Simulation summary

α-cristobalite SiO2(101) with 4.9 single silanols per nm², surface O atom (bonded to Si, and to Zr of the adsorbate; 0.4 Å below the adsorbate-free surface's top heavy atom) beside the adsorbed product of the step O-H* + Zr(NEtMe)4 → O-Zr(NEtMe)3* + HNEtMe, coverage 0.61 per nm²
functional: HSE06 ΔSCF on r2SCAN+rVV10 geometries
remark: its lab check passed, but had no case like this; the product may have lower forms
BE(O 1s) relative to E_vac of the surface prior to adsorption (single-line experimental calibration): 536.18 eV
oxygen 1s core-electron binding energy shift (ΔCEBE) from the same level in the substrate: -1.77 eV